DFT results

The (010) face of orthorhombic PdSn (slab thickness = 7.8 Å) was studied in PBEsol, where its average nearest-neighbor distance equals 2.645 angstrom, its slab thickness d between the centres of the outermost atoms equals 5.996 angstrom and its minimum interatomic distance equals 2.614 angstrom. Within PET-OMAD-S (machine-learned potential), Al₄AsP₃ (space group Pm) is found to have a formation energy from the elements of -0.3 eV per atom. ZrMoTeO8 (space group P3m1) was studied in LDA (remark: doubtful: it includes the strain energy of another functional's geometry), where its formation energy from the elements equals -2.1 eV per atom. Within WC, the (010) surface of GeZrO4 (space group P21/m) (7.4 Å film) is found to have an E_vac − E_CBM of 3.8 eV.